DFT results

At the r²SCAN-D4//ωB97X-D3(BJ) level, the gas-phase ion-pair formation e⁻ + Si(allyl)Cl3 → Si(allyl)Cl2⁺ + Cl⁻ + e⁻ (remark: not checked against measurements) shows a thermochemical threshold E_th(0 K) of 8.14 eV.
According to a collision-limit estimate on ωB97M(2)//PBE0-D3(BJ), the gas-phase reaction La(iBu)Cl2 → LaCl2 + iBu (remark: not checked against measurements) has a log10 k_∞ (s⁻¹), upper bound, 200 °C of -11.5, a log10 k_∞ (s⁻¹), upper bound, 300 °C of -6.0 and a log10 k_∞ (s⁻¹), upper bound, 400 °C of -2.2.
According to binary-encounter-Bethe (BEB) theory on Hartree-Fock orbitals with an ωB97M-V threshold, gaseous MoO2Cl(OiPr) (name: chloro(isopropoxo)dioxomolybdenum) (remark: not checked against measurements; Hartree-Fock's electronic state may differ from DFT's) has a 100 eV total electron ionisation (EI) cross-section of 17.2 Å², a 200 eV total electron ionisation (EI) cross-section of 14.4 Å², a 500 eV total electron ionisation (EI) cross-section of 8.77 Å² and a 1000 eV total electron ionisation (EI) cross-section of 5.40 Å².
At the DFT (PBEsol) level, polar orthorhombic (Pca21) HfO2 with La on 6.25% of the cation sites and Mo on 3.12% of the cation sites (stress-free, one quasi-random Hf29La2MoO64 cell) (remark: not checked against measurements) shows an a lattice parameter of 5.260 Å, a cell parameter b of 5.060 Å and a unit-cell parameter c of 5.080 Å.
According to LAK on r²SCAN geometries, an O atom (bonded to 1 Ga and 2 Zn at 1.85 to 1.94 Å) (the higher in coupling of 2 such) in amorphous indium gallium zinc oxide with an atomic ratio of In:Ga:Zn = 1:3:6 (defect-free, melt-quenched sample 3) (remark: such values missed their lab check; a learned potential made the glass) has an electric quadrupole coupling constant C_Q of the O-17 nucleus of 5.47 MHz.
According to DFT (r2SCAN), an O atom (bonded to 2 In and 1 Ga at 1.83 to 2.24 Å) in amorphous In-Ga-Zn oxide (In:Ga:Zn = 5:1:3) (defect-free, quenched sample 3) (remark: such values missed their lab check; a learned potential made the glass) has an electric quadrupole coupling constant C_Q of the O-17 nucleus of 3.52 MHz and an EFG asymmetry parameter η of 0.11.
According to HISS, As on O's site in β-Ga2O3 [C2/m] (on the O site with 3 Ga neighbours at a mean 1.91 Å, net spin 0 μB at charge +3 and 1 μB at charge +2, in a metastable form at charge +3) (remark: it has rearranged away from the named sites; one charge is never the lowest (negative U); such values missed their lab check) has a structural relaxation energy of the q = +3 state from the atomic positions of the q = +2 state of 2.22 eV, a S_HR in charge state +3, from the geometry of charge state +2 of 44, an effective phonon energy ħΩ in charge state +3, along the +3/+2 configuration coordinate of 48 meV, a structural relaxation energy of the q = +2 state from the atomic positions of the q = +3 state of 2.06 eV, a S_HR in charge state +2, from the geometry of charge state +3 of 66 and an effective phonon energy ħΩ in charge state +2, along the +3/+2 configuration coordinate of 28 meV.
At the B3LYP-D4/C-PCM level, the second intermediate in the aqueous cleavage of the Si-N bond of Si(OSiH3)2(NH2)-NHSiH3 (a cluster model of silicon oxynitride) by OH⁻ (3 further explicit waters, etchant at 1 mol/L, associative path; at this point: adduct) shows a Si(central)–N(leaving) bond length of 2.129 Å.
According to r²SCAN+rVV10, an inhibitor layer of dichlorodimethylsilane (bound by SiMe2Cl2 + H* → SiC2H6Cl* + HCl) on amorphous SiO2 surface with an OH density of 4.1 nm⁻² (lateral cell area 1.45 nm², 0.7 molecules per square nanometre) (remark: one patch of a glass that a learned potential made; the slab has a lower form; this layer may not form) has a slab highest occupied molecular orbital (HOMO) energy, E − E_vac of -7.83 eV and a lowest unoccupied level of the slab relative to vacuum of -1.67 eV.
According to HISS, a substitutional O dopant (O_Ge) in germanium (Ge) (net magnetization 1 μB (q = -1), 0 μB (q = -2)) (remark: it has rearranged away from the named sites; such values missed their lab check) has a structural relaxation energy of the q = -1 state from the atomic positions of the q = -2 state of 0.15 eV, a S_HR in charge state -1, from the geometry of charge state -2 of 11, an effective phonon energy ħΩ in charge state -1, along the -1/-2 configuration coordinate of 14 meV, a structural relaxation energy of the q = -2 state from the atomic positions of the q = -1 state of 0.14 eV, a S_HR in charge state -2, from the geometry of charge state -1 of 11 and an effective phonon energy ħΩ in charge state -2, along the -1/-2 configuration coordinate of 13 meV.
According to r²SCAN+rVV10, a C atom (in C9H24N3Zr; bonded to 3 H and N; one of 3 alike) of the adsorbed product of the step O-H* + Zr(NEtMe)4 → O-Zr(NEtMe)3* + HNEtMe on monoclinic ZrO2(-111) hydroxylated to 4.5 bridged OH groups/nm² (at a coverage of 0.75/nm²) (remark: the product may have lower forms) has a minimum C–H bond length of 1.09 Å, a d_max(C–H) of 1.10 Å, a C-N bond distance of 1.47 Å and a z coordinate relative to the highest non-hydrogen atom of the slab without adsorbate of 1.4 Å.
According to transition-state theory on optB88-vdW//r²SCAN+rVV10, the reaction Hf(NMe2)4 → HfC8H24N4(H)* (in which the surface's O-H bond parts, with what it took from the surface in brackets; Hf(NMe2)4 = tetrakis(dimethylamido)hafnium) at a full inhibitor layer of aniline (bound by aniline + OH* → C6H6N* + H2O; 4.2 per nm²) on amorphous HfO2 surface with an OH density of 6.7 nm⁻² (cell footprint 1.19 nm², gas pressure set to 10 Pa) (remark: not checked against measurements; a product has no bond to the surface, and might desorb; one patch of a glass that a learned potential made; the product can fall back, so it assumes a further step that takes 1 s; with estimated vibrations) has a log10 of the net rate per site in s⁻¹ at 150 °C, ignoring competing reactions of -13.7, a log10 of the net rate per site in s⁻¹ at 250 °C, ignoring competing reactions of -15.0 and a log10 of the net rate per site in s⁻¹ at 350 °C, ignoring competing reactions of -15.9.
According to LDA on r²SCAN geometries, [100](001) slip in cobalt monosilicide (CoSi) [#198] (glide plane in the 1.28 Å interlayer gap) (remark: not checked against measurements) has a γ_us (normal and lateral relaxation) of 2026 mJ/m².
At the CCSD(T)//ωB97X-D3(BJ) level, the gas-phase dissociation SiEt(NMe2) → SiEt + NMe2 (remark: not checked against measurements) shows a bond cleavage energy at 0 K of 4.06 eV.
At the DFT (PBEsol) level, vacancy-mediated Ru diffusion on the Al sublattice in aluminium (Al) (path: the lowest for long-range travel) shows a migration energy ΔE_m of 1.86 eV.
According to DFT (r2SCAN), the 11 non-hydroxyl O atoms (those within 4 Å of the defect) at interstitial H (charge +1; as a hydroxyl; nearest metals Zn at 2.5 Å, Zn at 2.5 Å, Zn at 2.6 Å, Zn at 2.6 Å and Zn at 2.6 Å) in amorphous ternary oxide containing indium and zinc in a mole ratio of 1 to 3 (remark: not checked against measurements; a learned potential made the glass; includes a lasting rearrangement of the glass; without the cell's charged background, about 0.2 eV higher per unit of positive charge) has an initial-state contribution to the mean oxygen 1s binding-energy shift from the same atoms in the absence of the defect of 0.00 eV.
According to PBE0-D3(BJ)//ωB97X-D3(BJ), the gas-phase dissociation TaCpCl4 → TaCl4 + Cp (remark: not checked against measurements) has a bond cleavage energy at 0 K of 2.90 eV.
According to r²SCAN+rVV10, a surface Mo atom (bonded to 10 Mo, and to Cl of the adsorbate; level with the adsorbate-free surface's top heavy atom; one of 4 alike) beside reacted AlCl3 (split into AlCl (on Mo) and 2 × Cl (on Mo)) on Mo(110) (clean surface) (at a coverage of 0.89/nm²) (remark: other products may be lower) has a shortest Mo–Mo bond length of 2.60 Å, a maximum Mo–Mo bond length of 3.16 Å and a r(Mo_surf–Cl_ads) of 2.51 Å.
According to B2GP-PLYP-D3(BJ)//ωB97X-D3(BJ), the gas-phase dissociation Zr(OH)3 → Zr(OH)2 + OH (remark: not checked against measurements; a ground state's spin is unsure) has a bond cleavage energy at 0 K of 5.75 eV.
According to PBE0-D3(BJ)/SMD//B3LYP-D4 with no outer waters and a literature proton hydration energy, the reaction [Ga(C3H3O4)(H2O)5]²⁺ ⇌ [Ga(C3H2O4)(H2O)4]⁺ + H2O + H⁺ in aqueous solution (ligand, in any protonation state: malonate) (remark: the same calculation in ωB97M-V/SMD missed its lab check; the method's mean absolute error on like measurements is 4.1 log units) has a dissociation constant (pKa, 25 °C) of -2.7.
At the DFT (r2SCAN) level, an O atom (neighbours In at 2.12 Å (which has 4 O), Ga at 2.12 Å (6 O), In at 2.13 Å (6 O), In at 2.42 Å (6 O); 2.21 Å from the defect) at an O vacancy (charge +2; the missing O was bonded to 3 In and 1 Ga; nearest metals In at 2.1 Å, Ga at 2.3 Å, In at 2.5 Å, In at 3.0 Å and Ga at 3.3 Å) in amorphous-phase InGaZnO4 (remark: such values missed their lab check; a learned potential made the glass; includes a lasting rearrangement of the glass) shows an electric quadrupole coupling constant C_Q of the O-17 nucleus of -2.98 MHz and an EFG asymmetry parameter η of 0.30.
According to r²SCAN+rVV10, pseudomorphic Cu on W(110) (3 monolayers) has a work function (WF) of 4.59 eV, a minimum first-layer–substrate W distance of 2.58 Å, a net Bader charge per atom of the first layer of -0.15 e, an absolute Hirshfeld spin moment per atom of the top layer of 0.00 μ_B and an E_d − E_F of the surface layer of -2.18 eV.
According to ωB97X-D3(BJ), gaseous SiHBr2I⁻ (doublet, anion of: dibromoiodosilane) has a largest bromine–silicon–hydrogen bond angle of 101 deg, a smallest Br–Si–I bond angle of 101 deg, a largest bromine–silicon–iodine bond angle of 152 deg and a θ(H–Si–I) of 95 deg.
According to HSE06 on r²SCAN+rVV10 geometries, wurtzite-type AlN with lutetium substituted on 33.3% of the cation sites ((0001) film, +1% biaxial strain, Al32Lu16N48 SQS cell, homogeneous polarization switching via the h-BN-like structure) has a calculated band gap (at the transition state) of 2.52 eV.